{"formula": "monoclinic GaSr4NaAs2Te3 (103) surface", "sg": "C2/c", "xc": "r2SCAN+rVV10", "ionization potential (IP) [eV]": 4.12}
{"formula": "orthorhombic AlBaLiTe3", "sg": "Cmcm", "xc": "r²SCAN", "shear modulus of elasticity [GPa]": 13, "Young's modulus E [GPa]": 33}
{"formula": "cubic Mn7TlO12", "sg": "Im-3", "case": "neutral O vacancy, O-rich", "xc": "r²SCAN", "E_f [eV]": 3.20}
{"formula": "triclinic W3VNi4O16", "sg": "P1", "xc": "r²SCAN", "average volume per atom [Å³/atom]": 10.2}